MnCo3Al2 (space group P-3m1), (10-11) surface, ending in half a plane of Mn2Al over 3 Co | DFT (r2SCAN) | mean in-plane tensile surface stress: 0.3 N/m
Ho₄NiGa₁₂(100) surface (space group Im3̄m, no. 229), terminated by NiGa₈ over Ga | DFT (r2SCAN) | WF: 4.07 eV
Cu₂Si₀.₇₅Ge₀.₂₅Se₃ (space group Cc, no. 9), randomly mixed alloy | DFT (r2SCAN) | ΔH_mix: 0.3 meV atom⁻¹ | enthalpic interaction parameter: 0.010 eV per shared site | crystallographic density D_x: 5.34 g/cm³ | relative volume of mixing ΔV_mix/V_Vegard: 0.0 %
Ga₃AlN₄ (space group P4̄3m, no. 215), O replacing N | r2SCAN with HSE06 band edges | ε(1+/0) − E_v: 3.59 eV | donor ionization energy (1+/0): 0.04 eV
kyanite (Al₂SiO₅) (space group P1̄, no. 2), O-site vacancy, site 2i at 0.44 0.72 0.94 | r2SCAN with HSE06 band edges (remark: further charges may be stable) | free-to-bound emission linewidth at 300 K (electron capture in charge state +1): 0.93 eV
Hf₃GeO₈ (space group I4̄2m, no. 121), interstitial Ge, in the growth that favours it most | r2SCAN with HSE06 band edges (remark: further charges may be stable) | formation energy (charge +4, Fermi level at VBM): -6.64 eV | formation energy (charge +3, Fermi level at VBM): -2.55 eV | formation energy (charge +2, Fermi level at VBM): -0.15 eV | formation energy (charge +1, Fermi level at VBM): 4.33 eV | formation energy (charge 0, Fermi level at VBM): 7.15 eV | formation energy (charge -1, Fermi level at VBM): 11.63 eV
Cu2CdSiTe2S2 (space group C2), (100) surface, ending in half a plane of Cu over Te, from the bulk band edges | DFT (r2SCAN) | electron affinity: 3.66 eV
Zr₅AlSb₃(0001) surface (space group P6₃/mcm, no. 193), terminated by Zr₃Sb₃ over Zr₂Al | DFT (r2SCAN) | WF: 3.74 eV
Sr₃TeS₂ (space group Immm, no. 71), Sr-site vacancy, site 4i at 0 0 0.32 | hybrid DFT (HSE06) (remark: further charges may be stable) | ε(2+/0) − E_v: 0.48 eV | E_c − ε(2+/0): 2.17 eV | ε(0/2−) − E_v: 0.72 eV | E_c − ε(0/2−): 1.93 eV
hexagonal La₂O₃ (space group P3̄m1, no. 164), complex of Zr replacing La and a La-site vacancy | DFT (r2SCAN) (remark: the host may rearrange around Zr_La–v_La(-4); Zr_La–v_La(-4) may not be converged) | ε(3−/4−) − E_v: 4.37 eV
MgRhF₆(0001) surface (space group R3̄, no. 148), terminated by Mg over 3 F, from the bulk band edges | DFT (r2SCAN) | electron affinity: 8.41 eV
BaIn₂O₄ (space group P2₁/c, no. 14), Sn replacing In, site 4e at 0.08 0.24 0.19, in the growth that favours it most | r2SCAN with HSE06 band edges | formation energy with the Fermi level at midgap: -0.85 eV
monoclinic Na₃ScF₆, S replacing F, site 4e at 0.25 0.71 0.42 | hybrid DFT (HSE06) (remark: further charges may be stable) | ε(3+/1+) − E_v: 3.01 eV | E_c − ε(3+/1+): 6.32 eV | ε(1+/0) − E_v: 4.11 eV | donor ionization energy (1+/0): 5.22 eV | acceptor ionization energy (0/1−): 5.02 eV | E_c − ε(0/1−): 4.31 eV
CaPtSi(100) surface (space group P2₁/c, no. 14), terminated by Ca over Si | DFT (r2SCAN) | Δz of surface Ca (positive away from the slab center): 0.00 Å
BaLa2O4 (space group Pnma), Ba vacancy | r2SCAN with HSE06 band edges | ε(1+/0) − E_v: 0.42 eV | donor ionization energy (1+/0): 4.13 eV | ε(0/2−) − E_v: 0.84 eV | E_c − ε(0/2−): 3.71 eV
HgCd3S4 (space group P-43m), Cd on Hg's site, in the growth that favours it most | r2SCAN+rVV10 with HSE06 band edges | formation energy with the Fermi level at midgap: -0.09 eV
wurtzite ZnO, Sb replacing Zn | r2SCAN with HSE06 band edges (remark: further charges may be stable) | ε(3+/2+) − E_v: 1.03 eV | E_c − ε(3+/2+): 1.49 eV | ε(2+/1+) − E_v: 1.32 eV | E_c − ε(2+/1+): 1.20 eV | donor ionization energy (1+/0): 0.03 eV
CuC₅N₂H₅I(121) surface (space group P1̄, no. 2), terminated by I over H and 2 H, from the bulk band edges | hybrid DFT (HSE06) | VBM depth below vacuum: 5.74 eV
AgBi₂InS₅ (space group Cmc2₁, no. 36), interstitial H atom, in the growth that favours it most | r2SCAN with HSE06 band edges | formation energy (charge +1, Fermi level at VBM): -0.08 eV | formation energy (charge -1, Fermi level at VBM): 3.06 eV
CsYCdSe₃ (space group Cmcm, no. 63), Cs-site vacancy, in the growth that favours it most | r2SCAN+rVV10 with HSE06 band edges (remark: further charges may be stable) | formation energy with the Fermi level at midgap: 0.32 eV
LuCu₂(011) surface (space group Imma, no. 74), terminated by LuCu over Cu | DFT (r2SCAN) | WF: 3.26 eV
Ge₂TeS(001) surface (space group P2₁/m, no. 11), terminated by Te over Ge, from the bulk band edges | DFT (r2SCAN) | electron affinity: 4.06 eV
GeS₀.₂₀₈Se₁.₇₉₂ (space group Fdd2, no. 43), randomly mixed alloy | hybrid DFT (HSE06) | theoretical band gap with SOC: 2.53 eV | theoretical min. direct gap: 2.65 eV | theoretical band gap bowing parameter: 0.65 eV
LiNbO3-type ZnGeO₃, interstitial H atom, in the growth that favours it most | r2SCAN with HSE06 band edges | formation energy (charge +1, Fermi level at VBM): -1.67 eV | formation energy (charge 0, Fermi level at VBM): 1.99 eV
Ag₂Cu(NO₃)₄(011) surface (space group P1̄, no. 2), terminated by 2 O over O | DFT (r2SCAN) | Δz of surface O (positive away from the slab center): 0.00 Å
Cs₃ZnH₅ (space group I4/mcm, no. 140), Zn-site vacancy, in equilibrium with the phases into which the crystal would decompose | r2SCAN with HSE06 band edges (remark: further charges may be stable) | formation energy with the Fermi level at midgap: 1.76 eV
Ca₃SbBO₃ (space group P6₃/mmc, no. 194), antisite O on the Sb sublattice, in the growth that favours it most | r2SCAN with HSE06 band edges | formation energy (charge +1, Fermi level at VBM): 2.03 eV | formation energy (charge 0, Fermi level at VBM): 3.42 eV | formation energy (charge -1, Fermi level at VBM): 5.64 eV | formation energy (charge -2, Fermi level at VBM): 8.73 eV | formation energy (charge -3, Fermi level at VBM): 12.42 eV
Mg₃BN₃(101̄0) surface (space group P6₃/mmc, no. 194), terminated by Mg₂N over Mg₂B₂N₄ | DFT (r2SCAN) | E − E_VBM of occupied surface states: 0.25 eV | mean in-plane tensile surface stress: 0.0 N/m
C₈H₁₂Li₂N₂O₁₃(010) surface (space group P2₁/m, no. 11), terminated by 2 H over C₂HO₂, from the bulk band edges | hybrid DFT (HSE06) | VBM depth below vacuum: 9.30 eV
KMgP₃O₉ (space group P6̄c2, no. 188), Mg-site vacancy, in the growth that favours it most | r2SCAN with HSE06 band edges (remark: further charges may be stable) | formation energy with the Fermi level at midgap: 1.27 eV
SrZr4Se8 (space group R-3m), (0001) surface, ending in Sr over 4 Se | r2SCAN+rVV10 | WF: 1.69 eV
Bi₃Al₅O₁₂ (space group Ia3̄d, no. 230), Cl replacing O | hybrid DFT (HSE06) (remark: further charges may be stable) | ε(1+/1−) − E_v: 3.50 eV | E_c − ε(1+/1−): 0.86 eV